| Crystal | Symmetry | Case | Functional | Remark | Energy of substitution [eV] |
|---|---|---|---|---|---|
| MgSc4Ag2Zn | R-3m | Pb substituting for Mg, 1 in 4 | MS-PBEl | doubtful: it includes the strain energy of another functional's geometry | -1.1 |